Compound & Case & Method & Bader charge of the Ba atom [e] & Total Bader charge of the ligands [e] & Outward displacement of the Ba atom [Å] & Length of the Ba atom's shortest bond to the surface [Å] & Number of the Ba atom's remaining bonds to the surface \\
\hline
BaF$_{2}$ (111) surface & top Ba atom (originally bonded to 7 F) carrying 1 NMe2 (the surface has 1 F fewer), 1.48 nm² supercell & r²SCAN+rVV10 & 1.69 & -0.80 & 0.00 & 2.61 & 6 \\